Crystal & Symmetry & Theory & Bulk elastic modulus [GPa] \\
\hline
NiRh$_{2}$ScB & P4/mmm & PET-OMat-S (machine-learned potential) & 188 \\
AlInY$_{2}$N$_{4}$ & C2/m & PET-OMat-S+D3(BJ) (machine-learned potential) & 173 \\
ZnKRbTe & F$\bar{4}$3m & HSE06 hybrid DFT & 14 \\
CuLuO$_{2}$ & R$\bar{3}$m & DFT (PBEsol) & 135 \\
Na3SeO4F & I4/mcm & SevenNet-0 (machine-learned potential) & 31 \\
NdRh3B & Pm-3m & CHGNet 0.3.0 (machine-learned potential) & 152 \\
CdNb$_{2}$Ti & P4$_{2}$/mmc & DFT (PBEsol) & 151 \\
Ir$_{2}$USi$_{2}$ & I4/mmm & MACE-MPA-0 (machine-learned potential) & 185 \\